[HSE06 ΔSCF on r2SCAN+rVV10 geometries] GaN(10-10) with one NH2 on each surface Ga atom and one H on each surface N atom, surface Ga atom (bonded to 3 N, and to S of the adsorbate; 1.8 Å below the adsorbate-free surface's top heavy atom) beside the adsorbed product of the step NH2* + H2S → SH* + NH3, surface coverage 1.01 nm⁻² (remark: its lab check passed, but had no case like this; its calibration, in a metal, may not carry over; the product may have lower forms): core-level Ga 2p3/2 binding energy (from the vacuum level of the adsorbate-free surface, calibrated to one measured line) = 1121.39 eV
[hybrid DFT (HSE06)] alpha-quartz silicon dioxide, Ge–Ga defect pair (Ge_Si–Ga_Si), charge 0, spin 1/2, about C1 symmetry, nucleus: Ga with 4 O at 1.75 to 2.01 Å, part of the defect, 2.01 Å from the atom with the most spin (remark: HSE06, which gave the structure, may spread the hole too far; the isotropic part lacks core polarization): isotropic ⁶⁹Ga hyperfine coupling a = -41.2 MHz, axial ⁶⁹Ga hyperfine coupling b (A∥ = a + 2b) = -1.28 MHz
[DFT (r2SCAN)] amorphous In-Ga-Zn oxide (In:Ga:Zn = 1:1:4), O atom (bonded to 2 In and 2 Zn; 3.05 Å from the defect) (the lower in coupling of 2 such) at an O vacancy holding one H (charge -1; as H on metal; the missing O was bonded to 1 In, 1 Ga and 2 Zn; nearest metals Ga at 1.9 Å, Zn at 2.1 Å, In at 2.4 Å, Zn at 2.6 Å and In at 3.3 Å) (remark: such values missed their lab check; a learned potential made the glass; it may ionize in a larger cell; metals trap two of the electrons, and in HSE06 such forms are almost never as stable as charge +1): quadrupole coupling C_Q of ¹⁷O = 1.85 MHz, field-gradient asymmetry η = 0.87
[HSE06 on r2SCAN geometries] amorphous oxide of Ga and Zn in the atomic ratio 5:1, Ga atom (bonded to 4 O; 3.27 Å from the defect) at an O vacancy with one H 2.1 Å away (charge -1; as H on metal; the missing O was bonded to 3 Ga; the metals nearest to the vacant site are Ga at 1.5 Å, Ga at 1.7 Å, Ga at 2.5 Å, Ga at 3.5 Å and Zn at 3.5 Å) (remark: such values missed their lab check; a learned potential made the glass; metals trap two of the electrons): quadrupole coupling C_Q of ⁷¹Ga = 23.7 MHz
[transition-state theory with Eckart tunneling on ωB97M-V//ωB97X-D3(BJ)] Al(CH3)2Cl + CH3C(O)OH → Al(CH3C(O)O)(CH3)2 + HCl (protonolysis, gas phase) (remark: this method missed its lab check on rates; overstated, as the saddle lies below the reactants): log10 of the rate constant in cm³ molecule⁻¹ s⁻¹ (100 °C, high-pressure limit) = -11.9, log10 of the rate constant in cm³ molecule⁻¹ s⁻¹ (200 °C, high-pressure limit) = -12.5, log10 of the rate constant in cm³ molecule⁻¹ s⁻¹ (300 °C, high-pressure limit) = -12.8, log10 of the rate constant in cm³ molecule⁻¹ s⁻¹ (400 °C, high-pressure limit) = -13.0
[harmonic transition-state theory on rev-vdW-DF2] reaction Ru(cymene)* → Ru(cyclo[C(C(CH3)2)CHCHC(CH3)CHCH])* + H* on Ru(10-11), cymene: p-cymene (remark: this method missed its lab check on barriers; an adsorbate's ring lies on the surface, and has nearly left its metal): log10 of the backward rate constant in s⁻¹ (300 °C, per site at unit coverages) = 0.2
[r2SCAN+rVV10] one Br atom on free-standing graphene with a divacancy whose 4 rim atoms each carry one H, transition-state structure for through-plane transport: distance from the sheet's mid-plane = 0.00 Å, Bader charge of Br = 0.17 e, magnetic moment in the PAW sphere of Br = 0.00 μB, shortest distance from the guest Br to the sheet's C = 2.20 Å, largest displacement of an atom of the sheet = 1.11 Å, deformation energy of the sheet = 4.66 eV
[PBEsol ΔSCF on r2SCAN+rVV10 geometries] bare (110) face of GaAs, C atom (in C4H10Ga; bonded to 3 H and C; one of 2 alike) of reacted GaEt3 (split into C4H10Ga (on As) and C2H5 (on Ga)), surface coverage 0.74 nm⁻² (remark: its lab check passed, but had no case like this; other products may be lower): core-level C 1s binding energy (from the vacuum level of the adsorbate-free surface, calibrated to one measured line) = 289.42 eV
[r2SCAN+rVV10] 18.8 O per nm² adsorbed on Ge(100)-(2×1) with both atoms of every dimer singly capped by Cl, cell area 1.28 nm² (remark: a rebuilt layer, which a real surface needn't reach): mean Bader charge before the modification (lifted surface Ge bonded to 3 O of the added atoms) = 0.41 e, mean Bader charge after the modification (lifted surface Ge bonded to 3 O of the added atoms) = 2.40 e
[harmonic transition-state theory on RPBE//rev-vdW-DF2] scission of Mo(PF3)6* into Mo(PF3)5* and PF3* on Si-terminated MoSi2 (112) in its tetragonal form, precovered with 1.2 N(CH3)2 per nm², A = 1.65 nm² (remark: may be too fast, as any rise to the separated fragments isn't counted): log10 of the reaction probability per collision from the gas (300 °C, if the layer doesn't block it) = -21.9
[hybrid DFT (HSE06)] 4H-SiC (P63mc), Mg on Si's site next to S on C's site, 4H polytype, charge +1, spin 1/2, on the quasi-cubic site of C and the quasi-cubic site of Si, about C1 symmetry, nucleus: C with 4 Si at 1.88 to 1.90 Å, 2.84 Å from the atom with the most spin: isotropic ¹³C hyperfine coupling a = 11.8 MHz, axial ¹³C hyperfine coupling b (A∥ = a + 2b) = 10.4 MHz, net spin on the atom (in its Voronoi cell) = 0.089 electrons, net s spin on the atom (in its PAW sphere) = 0.004 electrons, net p spin on the atom (in its PAW sphere) = 0.056 electrons
[RPBE ΔSCF on r2SCAN+rVV10 geometries] clean C54 TiSi2(001) surface, N atom (in C8H24N4Ta; bonded to 2 C and Ta; N-C 1.44 to 1.46 Å, N-Ta 2.04 Å) of reacted Ta(NMe2)5 (split into C8H24N4Ta (on Si and Ti) and C2H6N (on Ti)), surface coverage 0.64 nm⁻² (remark: not checked against measurements; the thin slab distorts; the surface is metastable, as it has a lower form; other products may be lower): core-level N 1s binding-energy shift (relative to N bonded to 2 C and Ta in gaseous Ta(NMe2)5, a mean over 5 such atoms, after adding the adsorbate-free surface's work function) = -0.81 eV
[PBEsol on r2SCAN+rVV10 geometries] ferroelectric Pca2_1 ZrO2(001) film sandwiched between W(110) electrodes under short-circuit conditions, 8 cation planes thick, bcc W strained to fit the film, abrupt single-domain model, polarization counted from cubic fluorite, with 1 O added for each outermost cation at its top interface, polarized toward the top interface (remark: not checked against measurements; includes any change in the interface's reconstruction): energy change from the stoichiometric interface (relative to O2 at 0 K, uncorrected) = -3.87 eV per O added
[r2SCAN+rVV10//rev-vdW-DF2] reaction NiCp(NO)* → Ni(NO)* + (Cp)* on Al/Ni-terminated NiAl(110) precovered with 10.7 H per nm², A = 0.94 nm² (remark: the same calculation in rev-vdW-DF2 missed its lab check on clean surfaces' barriers; the barrier may be too high, as the path starts above the reactants' lowest state; the saddle has no imaginary mode on a rigid slab; the layer rearranges into a higher form than its reference, and a lower one may exist): energy of the transition state relative to the gas-phase reactant = 1.50 eV
[RPBE on r2SCAN geometries] Au atom inserted into amorphous Ti38B25N37, starting positions at the largest voids, after relaxation, mean over sites (remark: not checked against measurements; a learned potential made the glass): solution energy (against bulk Au) = 2.02 eV
[PBEsol ΔSCF on r2SCAN+rVV10 geometries] bare Ir(111), O atom (bonded to 3 Ir of the surface) of the adsorbed product of the step RuO4 → RuO3* + O*, coverage 0.98 per nm² (remark: not checked against measurements; the product may have lower forms): core-level O 1s binding-energy shift (relative to O bonded to Ru in gaseous RuO4, after adding the adsorbate-free surface's work function) = -3.32 eV
[r2SCAN+rVV10] hydroxylated m-HfO2(-111) with 2.3 terminal and 2.3 bridging OH groups per nm², reaction O-H* + SiH3(NiPr2) → O-SiH3* + HNiPr2 (first ligand exchange), surface supercell of 1.31 nm²: zero-point correction to the adsorption energy before reaction = 0.02 eV, zero-point correction to the reaction energy (from the separated reactants to the separated products) = 0.04 eV
[hybrid DFT (HSE06)] O_i near the a-HfO2/a-In3GaZn2O8 interface, 5.1 Å from interface 1 in a-HfO2, coordinated by 3 Hf and 1 O in the +2 charge state and by 3 Hf in the -2 charge state (remark: one site in one model; the defect moves or rebonds away from this site): net spin moment (charge state -2) = 0.00 μB, length of the O atom's shortest bond, to Hf (charge state -2) = 2.076 Å, intrinsic atomic orbital (IAO) charge of the O atom (charge state -2) = -0.80 e
[rev-vdW-DF2] reaction Ni(dmap)2(g) + 1/2 [Al(N(CH3)2)3]2(g) → Ni(s) + Al(N(CH3)2)2(dmap)(g) + Hdmap(g) + CH3NCH2(g), Hdmap: 1-dimethylamino-2-propanol, dmap: 1-dimethylamino-2-propoxide (remark: this method missed its lab check, putting depositions too far uphill): electronic reaction energy = 0.09 eV, reaction free energy with each gas at 1 bar (200 °C) = -1.52 eV, reaction free energy with each gas at 1 bar (300 °C) = -1.83 eV, reaction free energy with each gas at 1 bar (400 °C) = -2.13 eV
[DFT (r2SCAN)] ferroelectric LN, Mo at an interstitial site (remark: the spin is unsure; a lower state may be missing; the guest may have taken a host atom's site): local moment on the Mo atom (charge +2, in its PAW sphere) = 1.62 μB
[rev-vdW-DF2//r2SCAN+rVV10] β-Si3N4(0001) with 6.0 NH2 and 6.0 NH per nm², reaction N-Zr(NMe2)3* + NH3 + NH3 → N-Zr(NH2)(NMe2)2* + HNMe2 + NH3 (co-reactant's ligand exchange; following N-H* + Zr(NMe2)4 → N-Zr(NMe2)3* + HNMe2; the grafted Zr is bonded to one NH and one NH2 of the surface), 1.50 nm² cell (remark: not checked against measurements; includes a rearrangement of the surface): co-adsorption energy of both molecules before reaction (negative if bound) = -0.86 eV
[DFT (r2SCAN)] a-InGaZnO (In:Ga:Zn = 2:3:1), O atom (bonded to 1 In and 2 Ga; 2.88 Å from the defect) at an O vacancy (charge +2; the missing O was bonded to 1 In, 1 Ga and 1 Zn; nearest metals Zn at 1.7 Å, Ga at 1.9 Å, In at 2.3 Å, Ga at 3.5 Å and Ga at 3.8 Å) (remark: such values missed their lab check; a learned potential made the glass): quadrupole coupling C_Q of ¹⁷O = 5.11 MHz, field-gradient asymmetry η = 0.66
[DFT (r2SCAN)] Zn diffusion along the coincidence interface of Cu(001) with TiN(001), 13:9 surface unit cells, twist angle 33.7°, in-plane strain in TiN of 1.5% and 1.5% (remark: this method missed its lab check; an idealized interface): energy of the substitutional Zn above the most stable state of Zn there = 0.00 eV, energy of the pair of substitutional Zn and a vacancy on Cu sites above the most stable state of Zn there = 0.27 eV, energy of the Zn interstitial or interstitialcy above the most stable state of Zn there = 0.43 eV
[DFT (r2SCAN)] interstitial H in amorphous In2O3 (in cells of 150 atoms), q = +1, H attached to an O that binds In at 2.20 Å, 2.21 Å and 2.33 Å, with the second-nearest O 1.8 Å from H (remark: a learned potential made the glass; this method's wavenumbers just missed their lab check): harmonic O-H stretch wavenumber = 3393 cm-1, O-H bond length = 0.979 Å, Bader charge of H = 0.59 e
[DFT (r2SCAN)] amorphous oxide of In and Ga in the atomic ratio 1:2, O atom (bonded to 1 In and 2 Ga at 1.82 to 2.09 Å), no defects, quench #5 (remark: such values missed their lab check; a learned potential made the glass): quadrupole coupling C_Q of ¹⁷O = 3.72 MHz, field-gradient asymmetry η = 0.62
[r2SCAN+rVV10//rev-vdW-DF2] HCOOH* decomposition to CHOH* and O* on the (211) face of rhodium carrying 1.7 acetylacetonate groups per square nanometer, 1.78 nm² cell, acac: acetylacetonate (remark: the same calculation in rev-vdW-DF2 missed its lab check on clean surfaces' barriers; the slab's lower magnetic state isn't used): activation barrier from the adsorbed reactant = 1.01 eV, reverse activation barrier from the separately adsorbed products = 1.26 eV
[hybrid DFT (HSE06)] an O vacancy with 2 N in place of 2 O beside it near the interface of amorphous Al2O3 on amorphous InGaZnO4, 0.2 Å into the amorphous InGaZnO4 from interface 1 (remark: one site in one model; involves a charge at which two N have bonded as N2 or its anion; the defect moves or rebonds away from this site; its depth differs with its charge; this method missed its lab check): isotropic N-14 hyperfine coupling of the atom with the most spin (charge state +5) = 11.0 MHz
[hybrid DFT (HSE06)] wurtzite AlN (P63mc), C on N's site next to Ge on Al's site, charge -1, spin 1/2, about Cs symmetry, nucleus: Ge with 1 C at 1.91 Å and 3 N at 2.02 to 2.05 Å, part of the defect and with the most spin (remark: this charge is never the stable one): quadrupole coupling eQVzz/h of ⁷³Ge = 92.6 MHz, field-gradient asymmetry η = 0.10, net spin on the atom (in its Voronoi cell) = 0.287 electrons, net s spin on the atom (in its PAW sphere) = 0.135 electrons, net p spin on the atom (in its PAW sphere) = 0.061 electrons, net d spin on the atom (in its PAW sphere) = 0.008 electrons
[r2SCAN+rVV10] Hf2=O• dangling bond near the a-HfO2/1L WSe2 interface, 1.2 Å into the amorphous HfO2 from interface 2, total charge 0, reaction: O-H + H′2 → O-H′ + HH′ (remark: one path at one site in one model; an end point may not be fully relaxed; not checked against measurements): energy of the initial state relative to the neutral passivated site alone and H2 in the gas = 0.20 eV, energy of the final state relative to the neutral passivated site alone and H2 in the gas = 0.20 eV
[harmonic transition-state theory on optB88-vdW//rev-vdW-DF2] *CNH → *CN + *H over Pt(111) (remark: the same calculation in rev-vdW-DF2 missed its lab check on barriers): log10 of the forward rate constant in s⁻¹ (200 °C) = 1.2, log10 of the forward rate constant in s⁻¹ (300 °C) = 3.1, log10 of the forward rate constant in s⁻¹ (400 °C) = 4.5, log10 of the backward rate constant in s⁻¹ (300 °C, per site at unit coverages) = 7.8
[DFT (r2SCAN)] amorphous oxide of In and Zn in the atomic ratio 5:1, In atom (bonded to 6 O; 3.09 Å from the defect) at interstitial H (charge -1; as a hydroxyl; nearest metals Zn at 2.5 Å, In at 2.6 Å, In at 2.6 Å, In at 2.7 Å and In at 3.1 Å) (remark: such values missed their lab check, which had only other elements; a learned potential made the glass; it may ionize in a larger cell; metals trap two of the electrons, and in HSE06 such forms are almost never as stable as charge +1; includes a lasting rearrangement of the glass): quadrupole coupling C_Q of ¹¹⁵In = -285 MHz, field-gradient asymmetry η = 0.38
[TASK on r2SCAN+rVV10 geometries] a shorted capacitor of polar (Pca21) Hf0.5Zr0.5O2 (001) between HfN(110) electrodes, 8 cation planes thick, ordered alloy, rock-salt HfN strained to fit the film, abrupt single-domain model, polarization counted from cubic fluorite (remark: the same calculation in r2SCAN+rVV10 missed its lab check; the electrode is strained by up to 5.1%; electrons in the film probably pin an interface's barrier; includes any change in the interface's bonding): change in the electron barrier on polarization switching (pointing away from the electrode minus toward it) = 0.62 eV